Calculated properties

Calculations on YPd2Zn2 in I4/mmm with r2SCAN yield a ρλ along the worst axis of 14.0 ×10⁻¹⁶ Ω m². Calculations on ZrTi3Cu2 in P4mm with r2SCAN yield a ρλ along the worst axis of 35.0 ×10⁻¹⁶ Ω m². Calculations on tetragonal SrPtBi in No. 109 with r2SCAN+rVV10 yield a ρλ along the worst axis of 33.7 ×10⁻¹⁶ Ω m². Calculations on rhombohedral GaSbTe2 in No. 166 with r2SCAN+rVV10 yield a ρλ along the worst axis of 686 ×10⁻¹⁶ Ω m². With r2SCAN, we obtain for tetragonal MgNiRh2C in No. 123 a ρλ along the worst axis of 56.2 ×10⁻¹⁶ Ω m². Calculations on Y4Bi3P in Cmmm with r2SCAN+rVV10 yield a ρλ along the worst axis of 82.5 ×10⁻¹⁶ Ω m². Calculations on Cu4Zn2Ge in Cmmm with r2SCAN yield a ρλ along the worst axis of 10.2 ×10⁻¹⁶ Ω m². With r2SCAN, we obtain for Pt3Ag7 in Amm2 a ρλ along the worst axis of 20.1 ×10⁻¹⁶ Ω m². With r2SCAN, we obtain for tetragonal ErCu2Si2 in No. 139 a ρλ along the worst axis of 17.5 ×10⁻¹⁶ Ω m². Calculations on NbCu2Zn in P4/mmm with r2SCAN yield a ρλ along the worst axis of 11.4 ×10⁻¹⁶ Ω m². With r2SCAN, we obtain for tetragonal Y2Ir4Ga3Sn in No. 115 a ρλ along the worst axis of 27.4 ×10⁻¹⁶ Ω m². With r2SCAN, we obtain for orthorhombic Sc3Mg3In2 in No. 38 a ρλ along the worst axis of 80.2 ×10⁻¹⁶ Ω m². With r2SCAN, we obtain for Nb4CN in C2/m a ρλ along the worst axis of 12.7 ×10⁻¹⁶ Ω m². With r2SCAN, we obtain for hexagonal ZrAuZn in No. 194 a ρλ along the worst axis of 24.2 ×10⁻¹⁶ Ω m². Calculations on La2NiPdGe4 in Amm2 with r2SCAN yield a ρλ along the worst axis of 32.7 ×10⁻¹⁶ Ω m². Calculations on tetragonal MgTaRhIr in No. 119 with r2SCAN yield a ρλ along the worst axis of 112 ×10⁻¹⁶ Ω m². With r2SCAN+rVV10, we obtain for SrCuVTe3 in P21/m a ρλ along the worst axis of 153 ×10⁻¹⁶ Ω m² and a spin polarization of the current of 37 %. With r2SCAN, we obtain for tetragonal Ru2CrAl in No. 123 a ρλ along the worst axis of 189 ×10⁻¹⁶ Ω m². Calculations on tetragonal ZrFeIr4Zn2 in No. 123 with r2SCAN yield a ρλ along the worst axis of 25.8 ×10⁻¹⁶ Ω m² and a spin polarization of the current of 52 %. Calculations on hexagonal Co3Ge2 in No. 187 with r2SCAN yield a ρλ along the worst axis of 27.1 ×10⁻¹⁶ Ω m². Calculations on tetragonal Hf2V2Ru in No. 139 with r2SCAN yield a ρλ along the worst axis of 55.5 ×10⁻¹⁶ Ω m². Calculations on Ni3Ir2Pt2 in C2/m with r2SCAN yield a ρλ along the worst axis of 9.29 ×10⁻¹⁶ Ω m² and a spin polarization of the current of -7 %. Calculations on rhombohedral Ca3Ag2Ga7 in No. 166 with r2SCAN yield a ρλ along the worst axis of 21.5 ×10⁻¹⁶ Ω m². With r2SCAN, we obtain for Ta in P-421m a ρλ along the worst axis of 32.6 ×10⁻¹⁶ Ω m².